r²SCAN gives BaPt2Ge2 (C2/c) a Re εr at 633 nm wavelength of 0.23 and an imaginary relative permittivity (2nk) at 633 nm of 14.
r²SCAN gives La2ScNi3Ge4 (P-4m2) a Re εr at 633 nm wavelength of 2.1 and an imaginary relative permittivity (2nk) at 633 nm of 14.